DFT results

Task: estimate the DFT (r2SCAN) result for Sc4FeCo (P4/mmm).
Answer: ħω_p (intraband, unscreened) 3.45 eV, smallest principal value of unscreened ħω_p 3.08 eV, energy of the lowest-lying plasmon 12.78 eV, −ε1/ε2 at 633 nm 0.20, solar absorptance at zero transmittance 48 % and visible light transmittance of a 10 nm film 32 %

Q: What does r2SCAN+rVV10 give for La2YSb3 (P-3m1)?
A: The enthalpy of formation is -1.48 eV atom⁻¹.